Computed values

Crystal; Symmetry; Case; Method; Remark; Result
tetragonal GdGa2Sb; P4/mmm; -; DFT-r2SCAN; doubtful; avg. Fermi velocity v_F 6.932 10⁵ m/s
AuCu3-type YSn3; Pm-3m; -; LDA (VWN); -; avg. Fermi velocity v_F 7.055 10⁵ m/s
cubic RuIr3; Pm-3m; -; DFT-r2SCAN; doubtful; avg. Fermi velocity v_F 6.786 10⁵ m/s
tetragonal TiNbMn2; P4/mmm; -; DFT-PBEsol; doubtful; avg. Fermi velocity v_F 3.734 10⁵ m/s
L1₂-ordered Pt3Ag; -; -; DFT-HSE06; -; avg. Fermi velocity v_F 6.677 10⁵ m/s
tetragonal Ni3Zn; I4/mmm; -; DFT-r2SCAN; -; "avg. Fermi velocity v_F 2.646 10⁵ m/s; spin polarization P close to the Fermi level -65.55 %; Hill-averaged shear modulus G_H 79.88 GPa; Hill Young's modulus E_H 210.4 GPa; C11 253.2 GPa; C12 153.2 GPa"
tetragonal Ni3Mg; I4/mmm; -; TM; -; "avg. Fermi velocity v_F 2.097 10⁵ m/s; spin polarization P close to the Fermi level -64.97 %; maximum site-projected spin moment 0.587 μB"
alpha-Ti; P63/mmc; -; DFT (LDA); -; avg. Fermi velocity v_F 2.422 10⁵ m/s
tetragonal Hf2FeIn; P4/mmm; -; HSE12; doubtful; avg. Fermi velocity v_F 4.221 10⁵ m/s
tetragonal ordered InAs0.5P0.5; P4/mmm; +1.5% shear strain between [001] and [110]; BEEF-vdW; doubtful; avg. Fermi velocity v_F 6.070 10⁵ m/s
orthorhombic PbSiC2; Pmm2; -; r2SCAN+rVV10; doubtful; avg. Fermi velocity v_F 7.145 10⁵ m/s
HfZrN2; P-6m2; -; MS-PBEl; doubtful; avg. Fermi velocity v_F 4.805 10⁵ m/s
BaSn; P63/mmc; on the lattice of BaBi; SCAN; -; avg. Fermi velocity v_F 2.834 10⁵ m/s
hcp Cd; P63/mmc; at 1.5 GPa; rSCAN; doubtful; avg. Fermi velocity v_F 12.38 10⁵ m/s
hexagonal AuBi; P63/mmc; -; optB88-vdW; doubtful; avg. Fermi velocity v_F 9.263 10⁵ m/s
RhPd3; Pmmm; -; vdW-DF-cx; -; "avg. Fermi velocity v_F 2.336 10⁵ m/s; spin polarization P close to the Fermi level 1.10 %"
orthorhombic TiWB2; Amm2; -; SCAN; doubtful; avg. Fermi velocity v_F 4.779 10⁵ m/s
tetragonal CsO2; -; +2.4% biaxial strain in the (001) plane, other dimensions held; DFT-r2SCAN; -; "avg. Fermi velocity v_F 0.891 10⁵ m/s; energy difference ΔE with respect to the unstrained lattice 3.464 meV/atom; mean in-plane normal stress in the tension-positive convention 1.181 GPa"
tetragonal Ir2PtNi; I-4m2; -; WC; -; avg. Fermi velocity v_F 3.398 10⁵ m/s
orthorhombic CaZn; Cmcm; +2.4% shear strain between [100] and [010]; BEEF-vdW; doubtful; avg. Fermi velocity v_F 4.447 10⁵ m/s
rhombohedral BaZrN2; R-3m; +1.6% biaxial strain in the (10-10) plane; TM; -; avg. Fermi velocity v_F 2.715 10⁵ m/s
α-Ta2C; -; +3.38% shear strain between [1-100] and [0001]; DFT-PBEsol; -; "avg. Fermi velocity v_F 4.038 10⁵ m/s; energy difference ΔE with respect to the unstrained lattice 5.889 meV/atom; shear stress 3.807 GPa"
rhombohedral TiSe2; R-3m; +2.4% biaxial strain in the (0001) plane, other dimensions held; SOGGA; -; avg. Fermi velocity v_F 3.254 10⁵ m/s
B19 WIr; Pmma; +1.2% uniaxial strain along [001]; OFR2; doubtful; avg. Fermi velocity v_F 5.303 10⁵ m/s